Calculated properties

## Ti2HfC2N (space group I4mm), on the lattice of Ti2VC2N
PBEsol results
resistivity from phonons at 300 K (in the basal plane): 12.17 μΩ cm
resistivity from phonons at 300 K (along c): 11.70 μΩ cm
electron-phonon coupling constant λ: 0.370
electrons' mean free path at 300 K: 10.83 nm

## fcc calcium, under 2 GPa pressure
optB88-vdW results
density of states within about 0.2 eV of the Fermi level: 1.103 states/eV per atom
mean Fermi velocity: 2.898 10⁵ m/s
Drude plasma energy (mean over directions): 2.808 eV
resistivity times mean free path, ρλ (mean over directions): 15.50 10⁻¹⁶ Ω m²

## cubic boron arsenide
PBEsol results
Poisson's ratio (Hill average): 0.151
Vickers hardness (empirical estimate): 19.34 GPa
longitudinal speed of sound in a polycrystal: 7.731 km/s
transverse speed of sound in a polycrystal: 4.955 km/s
elastic Debye temperature: 678.1 K
experiment: Poisson's ratio = 0.22 (cubic), microindentation hardness = 19 GPa (sphalerite, approximate value), Debye temperature = 800 K (zincblende)

## STeZn2 (space group P-4m2), +3.6% (001) biaxial strain
PBE results
electron effective mass: 0.12 electron masses

## InGaN2 (space group R3m)
PET-OMAD-S (machine-learned potential) results
elastic constant C44: 57.41 GPa
Poisson's ratio (Hill average): 0.301
Vickers hardness (empirical estimate): 10.25 GPa
longitudinal speed of sound in a polycrystal: 6.030 km/s
transverse speed of sound in a polycrystal: 3.215 km/s
elastic Debye temperature: 449.8 K

## Al2GaN2P (space group P3m1)
PBEsol results
elastic constant C33: 301.9 GPa
elastic constant C44: 50.88 GPa
Poisson's ratio (Hill average): 0.306
Vickers hardness (empirical estimate): 8.715 GPa
longitudinal speed of sound in a polycrystal: 7.457 km/s
transverse speed of sound in a polycrystal: 3.942 km/s

## hcp magnesium, +1.5% (0001) biaxial strain
SevenNet-l3i5 (machine-learned potential) results
lowest optical phonon at the zone centre (negative if imaginary): 114.8 cm⁻¹

## GaAlP2 (space group P3m1)
PBEsol+D3(BJ) results
volume: 20 Å³ per atom

## diamond-cubic Ge (space group Fd-3m)
PBE results
remark: doubtful
mean linear thermal expansion coefficient at 300 K: 7.183 10⁻⁶/K
mean Grüneisen parameter at 300 K: 0.794
experiment: linear thermal expansion coefficient = 5.9 10⁻⁶/K (diamond), Grüneisen parameter = 0.72 (298 K)

## La4PSb3 (space group Pm-3m)
PET-OMAD-S (machine-learned potential) results
highest zone-centre vibration of the computed cell: 126.6 cm⁻¹
energy of mixing from LaP and LaSb in the Fm-3m structure: 61.75 meV/atom

## Al2CNZr4 (space group P-3m1)
PET-MAD-S 1.6 (machine-learned potential) results
volume: 17 Å³ per atom

## BaS (space group Fm-3m), on the lattice of SrS
PBEsol results
calculated band gap: 1.5 eV
experiment: unstrained BaS (rock salt, Fm-3m): band gap = 3.78 eV (indirect)

## CsCl-type CdSc
r²SCAN results
electron-phonon coupling constant λ: 0.256
electrons' mean free path at 300 K: 6.616 nm

## rock salt calcium oxide, -1.5% strain applied along the [001] axis
HSE06@PBE results
calculated smallest direct gap: 5.998 eV
experiment: unstrained CaO (NaCl type, Fm-3m): smallest direct gap = 6.88 eV (single crystal, 2 K, direct gap at X point)

## InGa2AlAs4 (space group P-4m2)
GLLB-SC results
hole mass (harmonic mean over directions): 0.132 m_e

## NWZr (space group P4/nmm)
PET-MAD-S 1.6 (machine-learned potential) results
elastic constant C44: 64.57 GPa
Poisson's ratio (Hill average): 0.324
longitudinal speed of sound in a polycrystal: 4.910 km/s
transverse speed of sound in a polycrystal: 2.506 km/s
elastic Debye temperature: 345.6 K